DFT-r2SCAN run on hexagonal HfRhSn in P6̄2c finished: L* = 77, a* value = -2, b* (CIELAB color) = 1, C* (CIELAB color) = 2
DFT-r2SCAN run on hexagonal GdCuPb in P6₃mc finished: elastic stiffness constant C11 = 145 GPa, elastic stiffness constant C12 = 56.9 GPa, elastic stiffness constant C13 = 43.3 GPa, elastic stiffness constant C33 = 109 GPa, elastic stiffness constant C44 = 59.0 GPa
DFT-r2SCAN run on hexagonal UCoSn in P6̄2m finished: unscreened free-electron (Drude) plasma energy = 1.95 eV, minimum unscreened plasma energy over polarizations = 1.64 eV, lowest plasmon excitation energy = 15.32 eV, absorptance averaged over the solar spectrum in the opaque limit = 46 %, visible light transmittance of a 10 nm film = 17 %, hyperbolic spectral bandwidth Δ(ħω) = 0.00 eV
DFT-r2SCAN run on Y3Pd2Au in P4/mmm finished: optical dielectric constant (real part, 633 nm) = -5.8, imaginary part of the dielectric function at 633 nm = 6.5
DFT-r2SCAN run on tetragonal Y₂Pd₄P₃ in I4̄m2 finished: interband imaginary permittivity ε″ at 0.5 eV = 6.1, interband imaginary permittivity ε″ at 0.75 eV = 22, interband imaginary permittivity ε″ at 1 eV = 31, interband imaginary permittivity ε″ at 1.25 eV = 30, interband imaginary permittivity ε″ at 1.5 eV = 21, interband imaginary permittivity ε″ at 2 eV = 15
DFT-r2SCAN run on Sr3Pd3Cu2 in Cmcm finished: strontium 4d density of states at the Fermi energy per eV per strontium atom = 0.45, palladium 4d density of states at the Fermi energy per eV per palladium atom = 0.15, copper 3d density of states at the Fermi energy per eV per copper atom = 0.087
r2SCAN + spin-orbit coupling run on VCo4Ga5 in P4/mmm finished: orbital contribution to the V magnetic moment with spins oriented along the c axis = -0.019 Bohr magnetons, m_orb(V) for M ∥ a = -0.024 Bohr magnetons
DFT-r2SCAN run on orthorhombic Cu₄TeSe₃ in Pmn2₁ finished: electric field gradient Vzz at Te = -19.8 ×10²¹ V/m², ηQ(Te) = 0.04
r2SCAN+rVV10 run on C16H28Cl2N4NiO8 in P-1 finished: average volume per atom = 8.9 Å³/atom
DFT-r2SCAN run on orthorhombic Ta₅Ga₁₃ in Cmmm finished: interband imaginary permittivity ε″ at 3 eV = 25, interband imaginary permittivity ε″ at 5 eV = 18
DFT-r2SCAN run on Ba2Pt4ZnAs3 in P-4m2 finished: D(EF) with spin-orbit interaction = 0.47 per eV per atom
DFT-r2SCAN run on rhombohedral Ga₃Sn₂ in R3̄m finished: number of electrons in occupied 5p states per Sn atom = 2.3, EF-referenced center of mass of the occupied Sn 5p partial DOS = -3.05 eV